* Ti<sub>4</sub>C<sub>3</sub>N [Pm-3m]: GFN1-xTB (tight binding) incompressibility 266 GPa
* Pt2AuAg [C2/m]: EAM (force field) incompressibility 207 GPa
* yttrium nickel platinum antimonide Y<sub>4</sub>NiPt<sub>3</sub>Sb<sub>4</sub> [P-43m]: PBE incompressibility 96 GPa
* Sn2PbGe3Si4 [Pm]: PET-MAD-S 1.6 (machine-learned potential) incompressibility 60 GPa
* Ti-Re-Fe-Co compound TiReFeCo [P4mm]: PET-OMat-S (machine-learned potential) incompressibility 177 GPa
* CdZn<sub>5</sub>S<sub>4</sub>TeSe [Cm]: Stillinger-Weber (force field) incompressibility 80 GPa
* yttrium aluminum scandium nitride Y<sub>2</sub>AlSc<sub>4</sub>N<sub>7</sub> [C2/m]: PET-OMAD-S (machine-learned potential) incompressibility 190 GPa
* PdNiGeSi [Pmc2<sub>1</sub>]: PET-OMat-S (machine-learned potential) incompressibility 140 GPa
* MnBi<sub>2</sub>Se<sub>2</sub>Te<sub>2</sub> [R-3m]: SevenNet-l3i5+D3(BJ) (machine-learned potential) incompressibility 40 GPa
* BaPbS<sub>2</sub>O<sub>6</sub> [P2<sub>1</sub>/m]: SevenNet-l3i5 (machine-learned potential) incompressibility 34 GPa
* chalcopyrite CdSiAs<sub>2</sub>: PBEsol incompressibility 68 GPa
* Zn<sub>2</sub>Cd<sub>2</sub>Se<sub>2</sub>STe [Pmm2]: Stillinger-Weber (force field) incompressibility 63 GPa
* Th-Sc compound ThSc [P4/mmm]: PET-MAD-S 1.6 (machine-learned potential) incompressibility 49 GPa
* K<sub>3</sub>NaTeSeO<sub>6</sub> [P3]: PBEsol incompressibility 28 GPa
* Li-Ca-Ag compound Li<sub>2</sub>CaAg<sub>3</sub> [P-3m1]: LDA incompressibility 51 GPa
* bismuth ruthenium oxide BiRuO<sub>3</sub> [R3c]: PBE incompressibility 145 GPa
* alpha-Sn: r2SCAN incompressibility 44 GPa [experimental value: bulk modulus = 42.6 GPa (α (diamond cubic))]
* Na<sub>2</sub>BrCl [P4/mmm]: PET-OMat-S (machine-learned potential) incompressibility 21 GPa
* In<sub>2</sub>AlGaP<sub>2</sub>As<sub>2</sub> [Fmm2]: LDA incompressibility 73 GPa
* scandium indium aluminum oxide ScInAl<sub>2</sub>O<sub>6</sub> [R3]: MACE-MPA-0 (machine-learned potential) incompressibility 189 GPa
* Co-Cu compound Co<sub>2</sub>Cu [I4/mmm]: EAM (force field) incompressibility 154 GPa
* PdIrCo3 [P2/m]: SevenNet-0 (machine-learned potential) incompressibility 195 GPa
* Fe-Ni compound Fe<sub>4</sub>Ni [I4/m]: EAM (force field) incompressibility 212 GPa [experimental value: Fe0.8Ni0.2 (alloy, ε (hcp), P63/mmc): bulk modulus = 171.8 GPa (high-pressure phase, extrapolated to zero pressure, diamond-anvil XRD)]
* L12 AgPt<sub>3</sub>: EAM (force field) incompressibility 258 GPa